First-principles data

At the r2SCAN ΔSCF on r2SCAN+rVV10 geometries level, a Br atom (in BrSi; bonded to Si) of reacted SiBr4 (split into BrSi (on Ru), 2 × Br (on Al and Ru) and Br (on Ru)) on pristine RuAl (110) facet (adsorption density 1.00 nm⁻²) (remark: not checked against measurements; other products may be lower) shows a BE(Br 3d5/2) + Φ(adsorbate-free surface) − BE(Br 3d5/2, Br bonded to Si in SiBr4 gas) of -2.49 eV, a ΔBE_initial(Br 3d5/2) vs. Br bonded to Si in SiBr4(g), with Φ of the adsorbate-free surface added of -0.20 eV and a final-state component ΔE_final of the Br 3d5/2 shift from Br bonded to Si in SiBr4 gas, after addition of the work function of the surface without adsorbate of -2.29 eV.